Calculated properties

LDA predicts that Tl4O4Cl2IBr [Fmm2] has an energy of mixing from Tl2O2ClBr and Tl2O2ClI in the Pmm2 structure of -2.699 meV/atom.